Pt at the Σ9 (221)[1-10] symmetric tilt grain boundary in bcc Mo (substituting on the most open Mo site, one solute atom per 0.89 nm²) was studied in r2SCAN meta-GGA (remark: this method missed its lab check), where its segregation energy ΔE_seg from a bulk Mo substitutional site (negative if bound) equals -0.74 eV.